crystal  case  method  remark  estimated asymptotic outward kinetic energy of SiF2O for an initial recoil energy of 19.89 eV [eV]  estimated asymptotic outward kinetic energy of SiF2O for an initial recoil energy of 21.03 eV [eV]  estimated asymptotic outward kinetic energy of SiF2O for an initial recoil energy of 23.51 eV [eV]
a-SiO2 with free OH (reconstructed) + 5.5 HF nm⁻²  recoil ejection of SiF2 from the surface, SiF2 with 2 Si-O bonds to the surface given a translational kick straight out along the normal, its Si starting 2.10 Å under the highest atom, in a 1.45 nm² cell at 0 K  r2SCAN molecular dynamics  not checked against measurements; a learned potential made the glass  1.36  4.08  7.50